Computed values

## V3GaO8 [Cm], Ti replacing vanadium (Ti_V) (site 1 of 3), 16.7% Ti
MS-B86bl results
remark: doubtful: the cells may differ in a second way, such as a distortion that only some of them made, so their differences needn't come from the stated change
calculated HOMO-LUMO gap: 0.378 eV

## Y5Zr3N8 [R-3m], Ta replacing Zr (Ta_Zr), 1 in 6
hybrid DFT (HSE06) results
electronic DOS in a window of about ±0.4 eV centered on the Fermi energy: 0.195 states/eV per atom

## Ba2CdWO6 [I4/m], Ca replacing Ba (Ca_Ba), 1 in 6
SOGGA results
remark: doubtful: it includes the strain energy of another functional's geometry
substitution energy E_sub: 0.59 eV

## Y5Sc3As2P6 [R-3m]
DFT (r2SCAN) results
density ρ: 4.346 g/cc
average distance from each atom to its closest neighbor: 2.769 Å
lattice parameter a: 7.910 Å
cell parameter along the c axis: 19.35 Å
average distance between As and its 6 nearest neighbours: 2.797 Å
average distance between P and its 6 nearest neighbours: 2.796 Å